DFT results

Mg<sub>2</sub>O<sub>15</sub>SSn<sub>4</sub>Zn<sub>6</sub> [Cm] by HSE06 hybrid DFT → theoretical widest gap near the Fermi level 2.651 eV, theoretical gap between filled and empty levels 2.651 eV
AuCu<sub>2</sub>Zn intermetallic [Pmmm], (110) face, 13.1 Å thick layer by r²SCAN+SOC → density of states within about 0.2 eV of the Fermi level 0.283 states/eV per atom